DFT results

compound & space group & method & remark & electrons' part of the Pockels coefficient (r52) [pm/V] & electrons' part of the Pockels coefficient (r41) [pm/V] & electrons' part of the Pockels coefficient (r63) [pm/V] & electrons' part of the Pockels coefficient (r22) [pm/V] & electrons' part of the Pockels coefficient (r51) [pm/V] & electrons' part of the Pockels coefficient (r23) [pm/V] \\
\hline
GaPOS3 & P1 & r2SCAN & signs depend on the cell's orientation & -2.48 & -2.27 & -2.32 & -1.94 & -1.18 & 1.12 \\